Calculated properties

With DFT (PBE), we obtain for a (001) slab of KMnS₂ (potassium manganese sulfide) in C2/c (9.7 Å slab) (remark: doubtful) a mean distance to the nearest neighbour of 2.451 Å, a distance between the film's outermost nuclei of 9.069 Å and a shortest distance between two atoms of 2.116 Å.
With DFT (PBEsol), we obtain for a (112̄0) slab of GaAlNAs in P3m1 (5.3 Å slab) a mean distance to the nearest neighbour of 2.003 Å, a distance between the film's outermost nuclei of 4.537 Å and a shortest distance between two atoms of 1.810 Å.
With WC, we obtain for neutral H in an interstitial position in TaW₃Si₈ (tantalum tungsten silicide) in C2/m (36-atom cell, μi = μi(pure element)) (remark: doubtful: it includes the strain energy of another functional's geometry) a formation energy of 0.54 eV.
With HSE06@PBE, we obtain for a sheet of ZrPtS2Se2 in Pm (2 layers) a theoretical smallest direct gap of 1.491 eV.
Calculations on the (11-20) surface of GaAlNP in R3m (8.6 Å film) with DFT (PBEsol) yield an ionization energy of 4.70 eV.
With DFT (PBEsol), we obtain for a (100) slab of MgGeO₃ in C2/m (11.6 Å slab) an ionization energy of 6.89 eV.
With DFT (LDA), we obtain for Zr₄H₇O in P4̄3m (remark: doubtful) a density of states within about 0.4 eV of the Fermi level of 0.294 states/eV per atom.
With WC, we obtain for a (001) slab of ZnSiO₃ in C2/m (11.0 Å slab) an ionization energy of 7.69 eV.
With DFT (PBE), we obtain for a (112̄0) slab of InYAl₂N₄ (indium yttrium aluminum nitride) in P3m1 (8.5 Å slab) a mean distance to the nearest neighbour of 1.945 Å, a distance between the film's outermost nuclei of 7.397 Å and a shortest distance between two atoms of 1.810 Å.
With DFT (LDA), we obtain for a (112̄0) slab of ordered In₀.₅Al₀.₅As in P3m1 (8.3 Å slab) a surface energy of 0.65 J/m2.
Calculations on a neutral C vacancy (next to 3 Ge and 1 Si) in GeSi2C3 in P3m1 (24-atom cell) with DFT (PBE) yield a mean outward shift of the defect site's first shell of neighbours of -0.013 Å and a largest shift of a host atom of 0.026 Å.
With DFT (PBE), we obtain for the (010) surface of SnS in Pnma (8.0 Å film) a surface energy of 0.36 J/m2.
With PET-MAD-S 1.6 (machine-learned potential), we obtain for CuRh3 in Pm-3m a formation energy of 0.08 eV/atom.
Calculations on a two-dimensional (2D) nanosheet of ordered GaSe₀.₅S₀.₅ in P3m1 (layer number N = 1) with HSE06@PBE (remark: doubtful) yield an ionization energy of 6.68 eV.
With DFT (PBE), we obtain for TiWSi₄ (titanium tungsten silicide) in F222 a density of states within about 0.4 eV of the Fermi level of 0.348 states/eV per atom.
Experimentally, InGaZnO4 (amorphous) has a density of 5.9 g/cm³ (film, X-ray reflectivity). With DFT (PBE), we obtain for InGaZnO4 in R3m a lattice constant a of 3.361 Å, a lattice constant c of 26.15 Å, a density of 6.114 g/cm³, a mean distance to the nearest neighbour of 2.012 Å and a shortest distance between two atoms of 1.940 Å.
Calculations on TiHfNbC₃ (titanium hafnium niobium carbide) in P3m1 with DFT (PBE) yield a bulk modulus of 261 GPa.
With DFT (LDA), we obtain for a (112̄0) slab of ordered Mg₀.₅Zn₀.₅O in R3̄m (6.1 Å slab) an electron affinity of 4.55 eV.
With DFT (PBE), we obtain for the (100) surface of Na5ClBr4 in I4/mmm (4.2 Å film) a surface energy of 0.22 J/m2.
With PW91, we obtain for GaAlN2 in P-4m2 a mean electron effective mass of 0.25 m_e.
With HSE06@PBE, we obtain for the (001) surface of MgTa2O6 in P42/mnm (13.8 Å film) an ionization energy of 8.76 eV.
With DFT (PBE), we obtain for a (111) slab of Ge-I (H-capped slab of thickness 9.9 Å) an electron affinity of 3.81 eV.
Calculations on the (010) surface of ZrTiNbN3 in Imm2 (6.6 Å film) with DFT (PBEsol) yield a work function of 2.73 eV.
With r2SCAN+rVV10, we obtain for a two-dimensional (2D) nanosheet of 2H-PbI₂ (layer number N = 1) an ionization energy of 6.65 eV.